Computed values

- SmOI (P4/nmm): r²SCAN shear modulus 18 GPa, elastic modulus (E) 45 GPa
- (110) MnAl2O5 surface (Cmcm, No. 63): r²SCAN surface energy per unit area 1.14 J/m2
- Be3(PO4)2 (Fdd2, No. 43): HSE06 net spin moment 0.00 μ_B/atom
- Bi2O3 (R3, No. 146): r²SCAN shear modulus 30 GPa, elastic modulus (E) 75 GPa; vs measured: Bi2O3 (β (tetragonal)): Young's modulus = 90 GPa (490 nm film on fused quartz, (021) oriented, nanoindentation)
- Sr3LaAl8 (Cmcm, No. 63): r²SCAN calculated band-gap energy 0.00 eV
- Ta5Nb2Ge4C4 (P2/m, No. 10): r²SCAN net spin moment 0.00 μ_B/atom
- RbBa2Pt8 (Cm, No. 8): r²SCAN formation energy from the elements -0.54 eV per atom
- AuGe7V16O48 (P1, No. 1): HSE06 (remark: the magnetic order is undecided) net spin moment 0.01 μ_B/atom
- LiRhSn (Cmcm): PBEsol net spin moment 0.00 μ_B/atom
- CsCu3Co4Mn2O12 (C2/m, No. 12): r2SCAN+U atomic volume 12.1 Å³ per atom
- (010) perovskite YTiO3 surface: r²SCAN ΔE_ads of undissociated CH4 at the r²SCAN level -0.18 eV
- Ti2ON (I4_1/amd, No. 141): r²SCAN density 5.42 g/cm3, signed distance to the hull of all other phases (positive above) 103 meV per atom, atomisation energy per atom 6.52 eV per atom, total density of states (TDOS) at EF 0.64 per eV per atom